[DFT-PBEsol] Nb6AlSn [Pm-3], (321) surface: work function φ = 3.96 eV
[r2SCAN+U] monoclinic Ni3 O16 Zn10 [C2/m], (111) face, spin polarization neglected: surface energy σ = 1.18 J m⁻²
[r2SCAN+rVV10] KAu [Fm-3m], (311) surface: surface energy σ = 0.13 J m⁻²
[hybrid DFT (HSE06)] CuFe2O4H [R-3m]: calculated smallest direct band-gap energy E_g,dir = 2.08 eV
[r2SCAN+rVV10] Na2Cu2SeS [P-6m2]: E_f = -0.74 eV/atom
[DFT (r2SCAN)] orthorhombic Al2 Be1 O6 Si1 [Pnma]: average volume per atom = 8.0 Å3/atom
[r2SCAN's bands with HSE06's correction to the gap (with spin-orbit coupling)] monoclinic O1 Sc2 Se2 [C2/m], temperature: 300, carriers: electrons, doping: 19: calculated band gap with SOC = 1.17 eV
[HSEsol] tetragonal Al4 Si1 Te4 [I-4]: calculated bandgap = 2.10 eV